We ran HSE06 on Al at the Mg position in Mg2In9Sn [P4/mmm] (1 of 4 replaced) and found that its substitution energy is 0.74 eV. We ran SevenNet-l3i5 (machine-learned potential) on the In6N3PAs2 (10-10) surface [P31m] (thickness t = 11.5 Å) and found that its surface energy is 0.22 J/m2. We ran MS0 on Si at the O position in modified-fluorite ruthenia (12.5% Si-doped) and found that its density of states within about 0.4 eV of the Fermi level is 0.657 states/eV per atom. We ran optB88-vdW on a neutral vacant Se site (site 4 of 4) in NbWS2Se2 [P3m1] (supercell size: 48 atoms) and found that its density of states within about 0.4 eV of the Fermi level is 0.335 states/eV per atom. We ran TM on TaIrZn2 [I-4m2] and found that its calculated gap between filled and empty levels is 0.181 eV. We ran PET-MAD-S 1.6+D3(BJ) (machine-learned potential) on the K2Sn3Te5 (100) surface [C2/m] (thickness t = 13.6 Å) and found that its surface energy is 0.24 J/m2. When Hf3Zr2CN4 [I4/mmm] is calculated with HSE06, the density of states within about 0.2 eV of the Fermi level is 0.233 states/eV per atom. We ran GGA-PBEsol on Sb at the Cd position in CdHg2ZnS4 [P3m1] (1 of 4 replaced) and found that its substitution energy is 2.49 eV. We ran vdW-DF-cx on La3Al2Ge4 [C2/m] and found that its calculated band gap is 0.00 eV. When V4FeGe3 [C2/c] is calculated with r²SCAN, the lattice constant a is 10.62 Å, the lattice constant b is 9.490 Å and the lattice constant c is 4.775 Å. We ran HISS on the Ga3P2As (010) surface [Cc] (thickness t = 11.7 Å) and found that its calculated band gap is 1.97 eV. We ran r²SCAN on a neutral Pb-on-Te antisite defect (site 4 of 4) in Pb6SSeTe4 [P1] (pure-element reservoirs, 36-atom supercell) (remark: doubtful) and found that its formation energy is 2.21 eV.